Computed values

Crystal; System; Functional; Remark; Result
beryllium- and germanium-codoped wurtzite GaN, with 12.5% and 12.5% of cation sites occupied, respectively; zero stress, single Ga36Be6Ge6N48 SQS, monodomain state; GGA-PBEsol; not checked against measurements; "elastic constant C11 348 GPa; elastic constant C12 123 GPa; elastic constant C13 89 GPa; elastic constant C33 375 GPa; elastic constant C44 95 GPa"
Pr-doped polar orthorhombic Hf0.5Zr0.5O2 (Pca2₁) with Pr on 6.25% of cation sites and charge-compensating vacancies on 1.56% of O sites; zero stress, single Hf15Zr15Pr2O63 SQS, single domain, axis 1 ∥ long axis, axis 3 ∥ P (fluorite reference); r²SCAN+rVV10; not checked against measurements; "elastic constant C11 361 GPa; elastic constant C22 369 GPa; elastic constant C33 365 GPa; elastic constant C23 122 GPa; elastic constant C13 111 GPa; elastic constant C12 142 GPa"
polar orthorhombic (Pca21) ZrO2 with Al on 12.5% of the cation sites and compensating vacancies on 3.12% of the O sites, with the dopants clustered on neighbouring sites; stress-free, Zr28Al4O62 cell, single domain, axis 1 the long one and 3 along the polarization as counted from fluorite; LDA; not checked against measurements; "elastic constant C11 282 GPa; elastic constant C22 349 GPa; elastic constant C33 345 GPa; elastic constant C23 98 GPa; elastic constant C13 74 GPa; elastic constant C12 110 GPa"
polar Pca2₁ HfO2 with cation-site Gd and anion-site F fractions of 12.5% and 6.25% respectively; zero stress, single Hf28Gd4O60F4 SQS, single domain, axis 1 ∥ long axis, axis 3 ∥ P (fluorite reference); HSE; not checked against measurements; "elastic constant C11 359 GPa; elastic constant C22 387 GPa; elastic constant C33 384 GPa; elastic constant C23 131 GPa; elastic constant C13 111 GPa; elastic constant C12 139 GPa"